Computed values

| crystal | symmetry | system | functional | remark | result |
|---|---|---|---|---|---|
| AuTeI (001) surface | P2₁/c | 14.3 Å film | HSE06@PBE | - | IP 6.42 eV |
| Ga₂TeSe | P3m1 | - | r2SCAN+D3(BJ) | - | harmonic mean of the directional hole effective masses 0.203 m_0 |
| B3N2P | Cm | neutral P-on-N antisite (site 4 of 4), 36-atom cell, from the pure elements | GGA-PBE | doubtful: it includes the strain energy of another functional's geometry | formation energy E_f 3.13 eV |
| Zn₂SSe (112̄0) surface | P3m1 | 3.9 Å film | HSE06@PBE | - | IP 6.95 eV |
| Al₃As₂Bi (100) surface | I4̄m2 | 6.2 Å film | GGA-PBE | - | work function Φ 4.53 eV |
| CoNiCu₂Al₆ | P3m1 | substitutional Au impurity at the Cu site (Au(Cu)) (next to 8 Al and 3 Co), 1 in 6 | LDA | - | electronic DOS in a window of about ±0.4 eV centered on the Fermi energy 0.236 states/eV per atom |
| L12 PtNi3 | Pm-3m | (111) surface, 6.3 Å film | GGA-PBEsol | - | spin polarization near the Fermi level -75.31 %; maximum site-projected spin moment 0.855 μB |
| natisite-type lithium titanium silicate | - | - | GGA-PBEsol | - | formation enthalpy -2.81 eV per atom |
| In2GaPSb2 | Imm2 | (010) surface, 6.7 Å film | PBE+D3(BJ) | - | surface energy per unit area 0.64 J m⁻² |
| TaNb7N8 | Fmm2 | neutral Nb vacancy (site 1 of 4), 32-atom cell, from the pure elements | PET-MAD-S 1.6 (machine-learned potential) | - | formation energy E_f 2.95 eV |
| karrooite (MgTi2O5) | Cmcm | (001) surface, 10.0 Å film | rigid-ion Morse (force field) | - | surface energy per unit area 1.41 J m⁻² |
| Ti₂AuCuSi₄ | P4̄m2 | - | PBE+rVV10L | - | electronic DOS in a window of about ±0.4 eV centered on the Fermi energy 0.449 states/eV per atom |